Computed values

Task: estimate the DFT-PBEsol result for a 2D form of cadmium chloride (+1% uniaxial strain in its plane, at right angles to a shortest lattice vector).
Answer: strain energy 0.179 meV/atom and uniaxial membrane stress (negative in compression) 0.271 N/m

Task: estimate the DFT-PBEsol result for Ga₈P₇As [R3] (+2% biaxial strain in the (0001) plane, other dimensions held).
Answer: strain energy 8.077 meV/atom and mean in-plane stress σ_∥ (positive = tensile) 3.523 GPa

Q: What does PET-OMat-S (machine-learned potential) give for MnP-type iron monophosphide (+4.5% biaxial strain in the (001) plane)?
A: The strain energy is 48.27 meV/atom and the mean in-plane stress σ_∥ (positive = tensile) is 13.67 GPa.

Task: estimate the PET-MAD-S 1.6 (machine-learned potential) result for SrBaZr₂O₆ [P4/mmm] (+2.25% shear strain between [001] and [100]).
Answer: strain energy 1.794 meV/atom and shear stress 1.763 GPa

Task: estimate the EAM (force field) result for Ti₃TaAl₈ [Imm2] (+2% biaxial strain in the (010) plane, other dimensions held).
Answer: strain energy 5.843 meV/atom and mean in-plane stress σ_∥ (positive = tensile) 2.424 GPa

Q: What does DFT (LDA) give for Sb₂Se₂Te [R3̄m] (+3% biaxial strain in the (0001) plane)?
A: The strain energy is 12.17 meV/atom and the mean in-plane stress σ_∥ (positive = tensile) is 2.319 GPa.

Q: What does DFT-PBE give for silica [P2₁2₁2₁] (+1.5% biaxial strain in the (100) plane)?
A: The strain energy is 1.105 meV/atom and the mean in-plane stress σ_∥ (positive = tensile) is 0.860 GPa.

Q: What does PET-OMat-S+D3(BJ) (machine-learned potential) give for In₈Te₃Se₃S₂ [P3m1] (+2.4% uniaxial strain along [1-100], other dimensions held)?
A: The strain energy is 3.103 meV/atom and the uniaxial tensile stress (negative in compression) is 1.329 GPa.

Task: estimate the WC result for rhombohedral germanium telluride (+1.5% biaxial strain in the (0001) plane).
Answer: strain energy 3.720 meV/atom and mean in-plane stress σ_∥ (positive = tensile) 1.414 GPa

Task: estimate the PET-OMAD-S (machine-learned potential) result for Sn₄GeSi₇ [Pm] (-1% biaxial strain in the (001) plane).
Answer: strain energy 2.071 meV/atom and mean in-plane stress σ_∥ (positive = tensile) -1.385 GPa

Task: estimate the DFT-PBEsol result for RbFeF4 [P4/mmm] (+1% biaxial strain in the (001) plane).
Answer: strain energy 1.404 meV/atom and mean in-plane stress σ_∥ (positive = tensile) 1.397 GPa

Task: estimate the DFT-PBEsol result for a 2D form of SnSiS₂Se₂ (+1.2% biaxial strain in its plane).
Answer: strain energy 3.165 meV/atom and mean in-plane 2D stress (positive = tensile) 1.219 N/m

Q: What does PET-MAD-S 1.6+D3(BJ) (machine-learned potential) give for YScN₂ [C2/m] (+3% biaxial strain in the (001) plane)?
A: The strain energy is 26.00 meV/atom and the mean in-plane stress σ_∥ (positive = tensile) is 10.10 GPa.

Q: What does PET-MAD-S 1.6 (machine-learned potential) give for CoAuSe4 [P21/c] (+2% biaxial strain in the (001) plane, other dimensions held)?
A: The strain energy is 8.559 meV/atom and the mean in-plane stress σ_∥ (positive = tensile) is 3.323 GPa.

Task: estimate the MACE-MPA-0 (machine-learned potential) result for AlInO₃ [R3c] (-3% uniaxial strain along [11-20]).
Answer: strain energy 7.824 meV/atom and uniaxial tensile stress (negative in compression) -7.779 GPa

Q: What does GFN1-xTB (tight binding) give for SiGe [R3m] (+1% biaxial strain in the (0001) plane, other dimensions held)?
A: The strain energy is 2.554 meV/atom and the mean in-plane stress σ_∥ (positive = tensile) is 1.728 GPa.

Task: estimate the MACE-MPA-0 (machine-learned potential) result for Y₂CoGa₈ [P4/mmm] (+1.6% biaxial strain in the (110) plane).
Answer: strain energy 4.346 meV/atom and mean in-plane stress σ_∥ (positive = tensile) 2.315 GPa

Task: estimate the MACE-MPA-0 (machine-learned potential) result for Sr₂TiNbO₆ [P4/mmm] (+1.6% uniaxial strain along [100], other dimensions held).
Answer: strain energy 3.207 meV/atom and uniaxial tensile stress (negative in compression) 4.800 GPa

Task: estimate the MACE-MPA-0 (machine-learned potential) result for SmSbTe [P4/nmm] (+2% biaxial strain in the (110) plane).
Answer: strain energy 9.517 meV/atom and mean in-plane stress σ_∥ (positive = tensile) 2.477 GPa

Task: estimate the MACE-MPA-0 (machine-learned potential) result for CuRh₂O₄ [Fd3̄m] (+1% biaxial strain in the (001) plane).
Answer: strain energy 0.575 meV/atom and mean in-plane stress σ_∥ (positive = tensile) 0.828 GPa

Q: What does PET-OMAD-S (machine-learned potential) give for MgCd2ZnTe4 [Cm] (+2% biaxial strain in the (001) plane, other dimensions held)?
A: The strain energy is 6.935 meV/atom and the mean in-plane stress σ_∥ (positive = tensile) is 1.638 GPa.

Q: What does MACE-MPA-0 (machine-learned potential) give for V₅B₂Si [I4/mcm] (+3% uniaxial strain along [110])?
A: The strain energy is 10.33 meV/atom and the uniaxial tensile stress (negative in compression) is 9.675 GPa.

Task: estimate the DFT-r2SCAN result for a 2D form of Bi₃SbTe₆ (+0.8% biaxial strain in its plane).
Answer: strain energy 0.941 meV/atom and mean in-plane 2D stress (positive = tensile) 0.579 N/m

Q: What does Tersoff (force field) give for GeSi₂ [P3̄m1] (+2.4% uniaxial strain along [1-100], other dimensions held)?
A: The strain energy is 6.296 meV/atom and the uniaxial tensile stress (negative in compression) is 3.972 GPa.

Q: What does DFT (LDA) give for Sn₄S₂SeTe [Pm] (-1% biaxial strain in the (001) plane)?
A: The strain energy is 1.452 meV/atom and the mean in-plane stress σ_∥ (positive = tensile) is -0.923 GPa.

Task: estimate the PET-OMAD-S (machine-learned potential) result for Cs4GaNbBr12 [R-3m] (+1% uniaxial strain along [1-100], other dimensions held).
Answer: strain energy 0.222 meV/atom and uniaxial tensile stress (negative in compression) 0.197 GPa

Q: What does PET-OMat-S (machine-learned potential) give for NaLiI₆O₁₆ [P4̄] (+1.6% biaxial strain in the (100) plane, other dimensions held) (remark: doubtful: the cells may differ in a second way, such as a distortion that only some of them made, so their differences needn't come from the stated change)?
A: The strain energy is -0.699 meV/atom and the mean in-plane stress σ_∥ (positive = tensile) is 0.360 GPa.

Task: estimate the PET-MAD-S 1.6 (machine-learned potential) result for Fe₄Co [R3̄m] (-3.6% biaxial strain in the (0001) plane, other dimensions held).
Answer: strain energy 60.93 meV/atom and mean in-plane stress σ_∥ (positive = tensile) -31.30 GPa

Q: What does PET-OMat-S (machine-learned potential) give for FeCo₅ [P2/m] (+2.4% shear strain between [010] and [001])?
A: The strain energy is 1.418 meV/atom and the shear stress is 1.684 GPa.

Task: estimate the PET-OMat-S+D3(BJ) (machine-learned potential) result for SrMgSe₂ [R3̄m] (+1.5% biaxial strain in the (0001) plane, other dimensions held).
Answer: strain energy 4.272 meV/atom and mean in-plane stress σ_∥ (positive = tensile) 1.781 GPa

Task: estimate the SevenNet-0 (machine-learned potential) result for GeSi2C2Sn [P3m1] (+0.8% uniaxial strain along [11-20]).
Answer: strain energy 0.403 meV/atom and uniaxial tensile stress (negative in compression) 1.036 GPa

Q: What does PBE+D3(BJ) give for zirconium silicon telluride [P4/nmm] (-1% uniaxial strain along [110])?
A: The strain energy is 1.380 meV/atom and the uniaxial tensile stress (negative in compression) is -2.089 GPa.